Calculated properties

Formula & System & Functional & Remark & Result \\
\hline
bixbyite In$_2$O$_3$ & P atom occupying an O lattice site (P$_\text{O}$), charge +1, atom: In with 4 O at 2.09 to 2.18 Å and 1 P at 2.34 Å, 2.3 Å from the defect & PBEsol ΔSCF on r²SCAN geometries & such values missed their lab check, which had only other elements & In 3d XPS chemical shift vs. the equivalent site in the defect-free crystal 0.30 eV; In 3d core-level binding energy shift relative to the average over In sites in the perfect crystal 0.31 eV \\
amorphous InGaZnO4 (cooled at 270 K/ps) & In atom (with a share of the trapped electrons; neighbours O at 2.12, 2.13, 2.14 and 2.18 Å; nearest metal In at 3.08 Å; 1.67 Å from the defect) at an O vacancy (charge 0; the missing O was bonded to 2 In and 1 Ga; nearest metals In at 1.7 Å, In at 1.8 Å, Ga at 2.4 Å, Ga at 3.5 Å and In at 3.7 Å) & HSE06 ΔSCF on r²SCAN geometries & not checked against measurements; a learned potential made the glass; includes a lasting rearrangement of the glass & XPS chemical shift ΔE$_b$ of the In 3d level relative to its mean in the defect-free film -0.18 eV \\
amorphous In-Ga oxide (In:Ga = 3:1) & In atom (with a share of the trapped electrons; neighbours O at 2.08, 2.12, 2.27 and 2.29 Å; nearest metal In at 3.04 Å; 1.71 Å from the defect) at an O vacancy (charge 0; the missing O was bonded to 3 In; nearest metals In at 1.7 Å, In at 2.0 Å, In at 2.1 Å, In at 3.7 Å and In at 3.7 Å) & HSE06 ΔSCF on r²SCAN geometries & not checked against measurements; a learned potential made the glass; the structure isn't a minimum in HSE06; it may ionize in a larger cell & XPS chemical shift ΔE$_b$ of the In 3d level relative to its mean in the defect-free film -0.55 eV \\
amorphous 4:2:3 indium-gallium-zinc oxide & In atom (with a share of the trapped electrons; neighbours O at 2.08, 2.20, 2.34 and 2.37 Å; nearest metal In at 2.94 Å; 1.63 Å from the defect) at an O vacancy (charge 0; the missing O was bonded to 3 In; nearest metals In at 1.6 Å, In at 2.0 Å, In at 2.2 Å, Ga at 3.0 Å and Zn at 3.2 Å) & HSE06 ΔSCF on r²SCAN geometries & not checked against measurements; a learned potential made the glass & XPS chemical shift ΔE$_b$ of the In 3d level relative to its mean in the defect-free film -0.44 eV \\
amorphous 2:1:2 indium-gallium-zinc oxide & In atom (with a share of the trapped electrons; neighbours O at 2.15, 2.19, 2.19 and 2.19 Å; nearest metal Zn at 2.76 Å; 1.76 Å from the defect) at an O vacancy (charge 0; the missing O was bonded to 1 In, 1 Ga and 1 Zn; nearest metals Zn at 1.7 Å, In at 1.8 Å, Ga at 2.4 Å, Zn at 2.9 Å and In at 3.2 Å) & HSE06 ΔSCF on r²SCAN geometries & not checked against measurements; a learned potential made the glass & XPS chemical shift ΔE$_b$ of the In 3d level relative to its mean in the defect-free film -0.66 eV \\
amorphous 3:2:1 indium-gallium-zinc oxide & In atom (neighbours O at 2.14, 2.15, 2.22 and 2.27 Å; H at 1.77 Å; nearest metal Ga at 2.98 Å; 1.77 Å from the defect) at an O vacancy holding one H (charge +1; as H on metal; the missing O was bonded to 2 In and 1 Zn; nearest metals In at 1.9 Å, Zn at 2.3 Å, In at 2.6 Å, Ga at 2.9 Å and Ga at 3.3 Å) & HSE06 ΔSCF on r²SCAN geometries & not checked against measurements; a learned potential made the glass; includes a lasting rearrangement of the glass; without the cell's charged background, about 0.2 eV higher per unit of positive charge & XPS chemical shift ΔE$_b$ of the In 3d level relative to its mean in the defect-free film 0.85 eV \\
amorphous 3:1:2 indium-gallium-zinc oxide & In atom (with a share of the trapped electrons; neighbours O at 2.16, 2.17 and 2.18 Å; nearest metal Zn at 3.11 Å; 2.23 Å from the defect) at an O vacancy holding one H (charge -1; as H on metal; the missing O was bonded to 2 In and 1 Ga; nearest metals Ga at 1.8 Å, In at 2.2 Å, In at 2.4 Å, Ga at 3.4 Å and Zn at 3.5 Å) & LAK ΔSCF on r²SCAN geometries & not checked against measurements; a learned potential made the glass; it may ionize in a larger cell; metals trap two of the electrons, and in HSE06 such forms are almost never as stable as charge +1; without the cell's charged background, about 0.2 eV higher per unit of positive charge & XPS chemical shift ΔE$_b$ of the In 3d level relative to its mean in the defect-free film -1.27 eV \\
amorphous 2:1:1 indium-gallium-zinc oxide & In atom (with a share of the trapped electrons; neighbours O at 2.08, 2.09 and 2.17 Å; nearest metal Zn at 2.86 Å; 1.47 Å from the defect) at an O vacancy (charge 0; the missing O was bonded to 1 In, 1 Ga and 2 Zn; nearest metals In at 1.5 Å, Ga at 1.8 Å, Zn at 1.8 Å, Zn at 2.8 Å and Ga at 3.7 Å) & LAK ΔSCF on r²SCAN geometries & not checked against measurements; a learned potential made the glass & XPS chemical shift ΔE$_b$ of the In 3d level relative to its mean in the defect-free film -0.33 eV \\
non-crystalline Al$_2$O$_3$ layer over a non-crystalline InGaZnO$_4$ underlayer & In atom (bonded to 4 O at 2.08 to 2.29 Å and 1 In at 3.00 Å; 2.0 Å from the defect's centre; 6.0 Å into the amorphous InGaZnO4 from the interface) at an O vacancy (charge 0; 6.4 Å into the amorphous InGaZnO4 from the interface) in a stack & r²SCAN ΔSCF on HSE06 geometries & atoms' shifts narrowly missed their lab check; one small model of the interface & In 3d chemical shift from the average binding energy in the bulk-like region of the amorphous InGaZnO$_4$ in the absence of the defect -0.35 eV \\
indium gallium oxide (amorphous, 1 In per 2 Ga) & In atom (with a share of the trapped electrons; neighbours O at 2.22, 2.27, 2.29, 2.31, 2.35 and 2.44 Å; nearest metal Ga at 2.62 Å; 2.78 Å from the defect) at interstitial H (charge -1; as a hydroxyl; nearest metals Ga at 2.3 Å, Ga at 2.6 Å, Ga at 2.7 Å, In at 2.8 Å and Ga at 3.1 Å) & LAK ΔSCF on r²SCAN geometries & not checked against measurements; a learned potential made the glass; metals trap two of the electrons, and in HSE06 such forms are almost never as stable as charge +1; includes a lasting rearrangement of the glass; without the cell's charged background, about 0.2 eV higher per unit of positive charge & XPS chemical shift ΔE$_b$ of the In 3d level relative to its mean in the defect-free film -0.43 eV \\
amorphous 10:1:1 indium-gallium-zinc oxide & In atom (with a share of the trapped electrons; neighbours O at 2.03, 2.15, 2.16 and 2.29 Å; nearest metal In at 3.01 Å; 1.93 Å from the defect) at an O vacancy (charge 0; the missing O was bonded to 4 In; nearest metals In at 1.9 Å, In at 2.1 Å, In at 2.3 Å, In at 2.3 Å and In at 3.4 Å) & HSE06 ΔSCF on r²SCAN geometries & not checked against measurements; a learned potential made the glass & XPS chemical shift ΔE$_b$ of the In 3d level relative to its mean in the defect-free film -0.40 eV \\
amorphous 2:2:1 indium-gallium-zinc oxide & In atom (neighbours O at 2.04, 2.11, 2.14, 2.14 and 2.33 Å; nearest metal Ga at 2.90 Å), non-defective cell, melt-quench realization 6 & LAK ΔSCF on r²SCAN geometries & not checked against measurements; a learned potential made the glass & XPS chemical shift ΔE$_b$ of the In 3d level relative to its mean in the defect-free film -0.02 eV \\
non-crystalline Al$_2$O$_3$ layer over a non-crystalline In$_3$GaZn$_2$O$_8$ underlayer & In atom (bonded to 5 O at 2.10 to 2.25 Å; 0.7 Å into the amorphous In3GaZn2O8 from the interface) in a stack & PBEsol ΔSCF on HSE06 geometries & atoms' shifts narrowly missed their lab check; one small model of the interface & core-level shift (CLS) of In 3d from its mean binding energy at interior sites of the amorphous In$_3$GaZn$_2$O$_8$ 0.59 eV; initial-state In 3d CLS (vs. a-In$_3$GaZn$_2$O$_8$ interior average) 0.48 eV; total minus initial-state In 3d core-level shift (both relative to the mean line inside the amorphous In$_3$GaZn$_2$O$_8$) 0.11 eV \\
indium zinc oxide (amorphous, 2 In per 1 Zn) & In atom (neighbours O at 2.04, 2.11, 2.21 and 2.36 Å; H at 1.82 Å; nearest metal Zn at 3.10 Å; 1.82 Å from the defect) at interstitial H (charge -1; as H on metal; nearest metals In at 1.8 Å, In at 2.1 Å, In at 2.7 Å, Zn at 3.1 Å and Zn at 3.4 Å) & r²SCAN ΔSCF & not checked against measurements; a learned potential made the glass; usually not the lowest form at this charge; without the cell's charged background, about 0.2 eV higher per unit of positive charge & XPS chemical shift ΔE$_b$ of the In 3d level relative to its mean in the defect-free film 0.23 eV \\
amorphous 1:1:4 indium-gallium-zinc oxide & In atom (with a share of the trapped electrons; neighbours O at 2.06, 2.21, 2.29 and 2.31 Å; nearest metal Zn at 2.61 Å; 2.68 Å from the defect) at interstitial H (charge -1; as a hydroxyl; nearest metals Zn at 2.4 Å, Zn at 2.6 Å, Zn at 2.6 Å, Ga at 2.7 Å and In at 2.7 Å) & LAK ΔSCF on r²SCAN geometries & not checked against measurements; a learned potential made the glass; the structure isn't a minimum in HSE06; it may ionize in a larger cell; metals trap two of the electrons, and in HSE06 such forms are almost never as stable as charge +1; without the cell's charged background, about 0.2 eV higher per unit of positive charge & XPS chemical shift ΔE$_b$ of the In 3d level relative to its mean in the defect-free film -0.84 eV \\